[HSE06] Ge, substitutional cobalt atom, at the measured lattice, charge 0, spin 1/2, about C3v symmetry, nucleus: Ge with 4 Ge at 2.44 to 2.46 Å, 3.99 Å from the atom with the most spin, mean of 3 alike (remark: may be spin-contaminated; the isotropic part lacks core polarization): ⁷³Ge isotropic HF parameter a = -8.75 MHz, b(⁷³Ge) (hyperfine tensor with A∥ = a + 2b) = 0.30 MHz